DFT results

We ran HSE on a missing hafnium atom neighboring fluorine substituting for oxygen in monoclinic HfO2 (P21/c, #14) (remark: the host may rearrange around F_O–v_Hf(+2); a lower state of F_O–v_Hf(+2) may be missing; v_Hf(+1) can rearrange into a lower defect; the host may rearrange around v_Hf(+1); a lower state of v_Hf(+1) may be missing) and found that its complex binding energy (F_O^• + v_Hf^• → (F_O-v_Hf)^••, energy released on pairing) is -0.01 eV.